Calculations on SrNiSi₂ in Cmcm, no. 63 with r2SCAN meta-GGA yield a calculated density of 4.61 g/cm^3, a decomposition energy ΔEd (compound minus competing phases) of 53 meV per atom, a cohesion energy of 4.47 eV/atom and a density of states at the Fermi energy of 0.45 per eV per atom.
Calculations on ScI3Cl2 in C2/m with derived from perturbation theory for the dielectric response (r2SCAN) yield a maximum refractive index n over all polarization directions of 2.03 and a maximum principal value of the scandium Born effective charge tensor of 4.15 e.
With r2SCAN meta-GGA, we obtain for SnS₂ in I-42d, no. 122 (temperature: 600, doping: 20) an electron m*_cond at n = 10²⁰ cm⁻³ and 600 K of 0.50 m₀, a Nv*K* for electrons (n = 10²⁰ cm⁻³, T = 600 K) of 0.7, an n-type PF_max (best axis, 600 K, τ = 10 fs) of 6.2 μW/(cm K²), a hole m*_cond at p = 10²⁰ cm⁻³ and 600 K of 2.37 m₀, a Fermi surface complexity factor at 600 K for a hole concentration of 10²⁰ cm⁻³ of 2.8 and a doping-optimized p-type power factor along the most favorable axis at 600 K for a 10 fs scattering time of 47.6 μW/(cm K²).
With r2SCAN+D4, we obtain for Bi₂CdO₄ in C2/m, no. 12 a frequency of the softest optical mode at the Brillouin-zone center of 60 cm⁻¹ and a highest Γ-point phonon frequency including LO–TO splitting of 563 cm⁻¹.
With r2SCAN meta-GGA, we obtain for NaAgI₂ in Pmn2₁, no. 31 (remark: without LO-TO splitting) an ω_max(Γ) of 161 cm⁻¹.
With a learned potential, which relaxed it where DFT didn't, we obtain for La2PbSn2 in P63/mmc an equilibrium volume predicted by a machine-learned interatomic potential of 32.00 A^3/atom, a formation energy from geometry optimization with a machine learning interatomic potential alone of -0.606 eV/atom and an E_hull (ML potential only, no DFT relaxation) of 205 meV per atom.
With DFT (PBE), we obtain for YbAg4 in I4/m a total magnetic moment per atom of 0.00 μ_B/atom.
Calculations on MgZn₂TeO₆ in R3, no. 146 with r2SCAN meta-GGA yield a calculated density of 5.91 g/cm^3, a decomposition energy ΔEd (compound minus competing phases) of 20 meV per atom and a cohesion energy of 4.15 eV/atom.
Calculations on CsAsF4 in P21 with DD-r2SCANH with spin-orbit coupling yield a difference between the lowest direct and fundamental band gaps (E_dir − Eg) in DD-r2SCANH of 0.02 eV.
Calculations on InSn₂Br₅ in I4/mcm, no. 140 with r2SCAN+rVV10, averaged at 300 K yield a direction-averaged hole mass of 1.07 m₀.
With r2SCAN meta-GGA, we obtain for In(SH)S in P2₁/m, no. 11 a V/N of 21.1 A^3/atom.
With HSE06 hybrid DFT, we obtain for K₃PO₂S₂ in Pnma, no. 62 a calculated band gap Eg of 4.85 eV.
With r2SCAN meta-GGA, we obtain for SnSbSeF₃ in P1, no. 1 a total magnetic moment per atom of 0.00 μ_B/atom.
With HSE06 hybrid DFT, we obtain for Ba2PbZrO6 in P4/nbm a calculated band gap Eg of 1.38 eV.
Calculations on SrNi₂P₂ in I4/mmm, no. 139 with r2SCAN meta-GGA yield a calculated density of 5.28 g/cm^3, a decomposition energy ΔEd (compound minus competing phases) of -1 meV per atom, a cohesion energy of 4.45 eV/atom and a density of states at the Fermi energy of 0.59 per eV per atom.
Calculations on LuMgIn in P-62m, no. 189 with r2SCAN meta-GGA yield a current spin polarization (I_maj − I_min)/(I_maj + I_min) of 0.0 %.